Simulation summary

Within vdW-DF-cx, SrPdP (P63/mmc) is found to have a formation energy of -1.08 eV/atom. Within vdW-DF-cx, In₄ZnS₃ (P2/c, monoclinic) (remark: doubtful: it includes the strain energy of another functional's geometry) is found to have a formation energy of -0.40 eV/atom. Sr₄Au₃Sb (I4/mmm, tetragonal) was studied in BEEF-vdW, where its formation energy equals -0.86 eV/atom. Within LDA, ordered SiS₁.₅Se₀.₅ (P1̄, triclinic) (P-1 order with 0% unlike pairs) (remark: doubtful: it includes the strain energy of another functional's geometry) is found to have a formation energy of -0.62 eV/atom. Ti₂Zr₂Se₇Te (Pm, monoclinic) was studied in r²SCAN+D3(BJ), where its formation energy equals -1.36 eV/atom. CsRb₃Cd₄O₂S₄ (P1, triclinic) was studied in r2SCAN, where its formation energy equals -1.19 eV/atom. Within HSE06, WCo₇ (Fm3̄m, cubic) (remark: doubtful) is found to have a formation energy of 0.00 eV/atom. BaSr₄Ca₄ (I4/mmm, tetragonal) was studied in SevenNet-l3i5 (machine-learned potential), where its formation energy equals 0.01 eV/atom. Y₅O (R3̄m, rhombohedral) was studied in r2SCAN, where its formation energy equals -0.97 eV/atom. Within revTPSS, Pb₃Mg₃S₂Se₄ (P3̄m1, trigonal) (remark: doubtful: it includes the strain energy of another functional's geometry) is found to have a formation energy of -0.94 eV/atom. Sr₃MoS₆ (C2/m, monoclinic) was studied in PBEsol, where its formation energy equals -1.28 eV/atom. KLaBr4 (P4/mmm) was studied in BEEF-vdW, where its formation energy equals -2.12 eV/atom. Sc₂MnCuAl₄ (Amm2, orthorhombic) was studied in PBEsol, where its formation energy equals -0.38 eV/atom. Within r²SCAN+rVV10, SrPbCl₆ (R3̄m, rhombohedral) (remark: doubtful: it includes the strain energy of another functional's geometry) is found to have a formation energy of -1.54 eV/atom. Within PBEsol, PdFeCo₆ (Cmmm, orthorhombic) is found to have a formation energy of 0.06 eV/atom. C₅₀H₅₆F₄N₄O₂ (P1̄, triclinic) was studied in rVV10, where its formation energy equals -0.19 eV/atom.